DFT (r2SCAN) predicts that SnSiGe8C2 (space group Cm) (remark: doubtful: the cell and its end members may not have kept one structure) has an energy of mixing from SnGe4C and SiGe4C in the Cm structure of -68.88 meV/atom.